According to RPBE//r2SCAN+rVV10, a neutral Bi atom on Si's site in Si(001)-(2×1):H at an in-plane strain of −1.5% (2.29 nm² supercell) (remark: r2SCAN+rVV10 missed its lab check) has an energy of the atom in the second layer relative to the ninth layer of -0.22 eV, an E_seg, 9th → 3rd layer, between dimer rows (negative if favorable) of -0.14 eV, a segregation energy from layer 9 to layer 3 (beneath a dimer row), negative if favorable of 0.08 eV, a segregation energy from layer 9 to layer 4 (between dimer rows), negative if favorable of -0.15 eV, an E_seg(9→4), site below a dimer row, negative = favourable of 0.18 eV and a ΔE(9→6), negative when favorable of 0.00 eV.
At the RPBE//r2SCAN+rVV10 level, a neutral Te atom on Si's site in clean Si(001)-2×1, calculated in a cell of four dimers (1.18 nm² cell) (remark: r2SCAN+rVV10 missed its lab check) shows an energy of the atom in the second layer relative to the ninth layer of -1.30 eV, an E_seg, 9th → 3rd layer, between dimer rows (negative if favorable) of -0.68 eV, a segregation energy from layer 9 to layer 4 (between dimer rows), negative if favorable of -0.58 eV and a ΔE(9→6), negative when favorable of -0.27 eV.